First-principles data

At the DFT-LDA level, Rb2GeSe3 in #12 (-2.4% [001] uniaxial strain, lateral dimensions fixed) shows an electron effective mass of 0.92 electron masses.
According to DFT (r2SCAN), Ba2SrPbHf4O12 in #139 has a theoretical smallest direct gap of 4.380 eV.
According to DFT (PBEsol), intermetallic Mg5AgAuZn5 in #6 has a lattice constant a of 5.159 Å, a lattice constant b of 2.997 Å, a lattice constant c of 13.69 Å, a density of 5.908 g/cm³, a mean distance to the nearest neighbour of 2.764 Å and a β of the conventional cell of 90.30 °.
At the DFT (PBEsol) level, ordered Ga0.125Al0.875N in #25 (uniaxial strain ∥ [001]: +1.5%) shows a volume of 10.6 Å³ per atom.
At the DFT (PBEsol) level, TaNbCN in #166 (R-3m configuration, 12% heteroatomic pairs) shows a density of states within about 0.4 eV of the Fermi level of 0.311 states/eV per atom and an energy relative to the R-3m order with 25% unlike pairs of 1.635 meV/atom.
Experimentally, unstrained BN (hexagonal, P63/mmc) has a band gap of 6.4 eV (approximate). At the GW (G₀W₀@PBE) level, w-BN in P63mc (+3% biaxial strain in the (0001) plane, other dimensions held) shows a theoretical band gap of 6.93 eV.
At the BLYP level, Mg2SO in #123 (biaxially strained by -1% in the (001) plane) shows an energy relative to the unstrained cell of 1.695 meV/atom and a mean in-plane stress, positive in tension of -2.159 GPa.
According to PET-OMAD-S (machine-learned potential), a sheet of ordered AlSe0.5S0.5 has a lowest optical phonon at the zone centre (negative if imaginary) of 62.56 cm⁻¹.
According to DFT (r2SCAN), barium strontium niobium oxide (BaSr2Nb3O9) in #123 (biaxially strained by +1.6% in the (110) plane) has a theoretical band gap of 0.00 eV.
At the DFT (r2SCAN) level, intermetallic Li2In in #63 shows a bulk modulus of 30 GPa.
At the DFT (PBE) level, lanthanum zinc titanium oxide (La2ZnTi3O10) in #119 (biaxially strained by +1% in the (001) plane) shows an energy relative to the unstrained cell of 1.728 meV/atom and a mean in-plane stress, positive in tension of 2.280 GPa.
Experiment gives S (Fddd) a bulk modulus of 7.61 GPa (298 K). At the DFT (PBE) level, S (sulphur) in #154 (remark: doubtful: the cell is unstable against strain in DFT) shows a bulk modulus of 7 GPa.
At the PET-OMat-S (machine-learned potential) level, Co3NiAl4 in R3 shows a formation energy of -0.47 eV per atom.
According to PET-OMAD-S (machine-learned potential), Ta4BC in #124 has a volume of 13.0 Å³ per atom.
According to hybrid DFT (HSE06), Pb3S2Se in P-3m1 has a theoretical smallest direct gap of 0.725 eV.
At the DFT (PBE) level, ordered MgS0.8Se0.2 in #160 shows a formation energy of -1.40 eV per atom.
According to PBE+U, titanium vanadium oxide (Ti2VO5) in #63 has a magnetic moment of 0.38 μB per atom.
According to DFT (r2SCAN), cobalt vanadium ruthenium oxide (CoV2RuO6) in #146 (biaxially strained by -1% in the (0001) plane) (remark: doubtful) has a magnetic moment of 0.50 μB per atom.
According to PET-OMAD-S (machine-learned potential), ordered Ge1.5Si1.5N4 in #44 has a volume of 9.1 Å³ per atom.
At the PET-OMAD-S (machine-learned potential) level, yttrium scandium indium nitride (YSc2InN4) in #25 (biaxially strained by -2% in the (001) plane) shows a volume of 12.0 Å³ per atom.
At the MACE-MPA-0 (machine-learned potential) level, C15 YIr2 in #227 (biaxially strained by -1.5% in the (001) plane) shows an energy relative to the unstrained cell of 7.144 meV/atom and a mean in-plane stress, positive in tension of -4.269 GPa.
At the optB88-vdW level, PbSi4C5 in #160 (remark: doubtful: the gap is so narrow that the bands may be crossed or inverted) shows a theoretical smallest direct gap of 1.406 eV.
At the DFT (PBE) level, ZrO2 (zirconium dioxide) in #137 (uniaxial strain ∥ [110]: +0.5%) shows an energy relative to the unstrained cell of 0.339 meV/atom and a uniaxial stress, positive in tension of 1.917 GPa.
According to DFT-LDA, gallium indium phosphide (Ga5InP6) in #156 (same cell size and shape as Ga5InAs6) has an electron effective mass of 0.04 electron masses.